Computed values

crystal  space group  functional  remark  ΔH_f [eV atom⁻¹]
Ca3Ag2Ga  P4/mmm  revTPSS  doubtful: it includes the strain energy of another functional's geometry  -0.3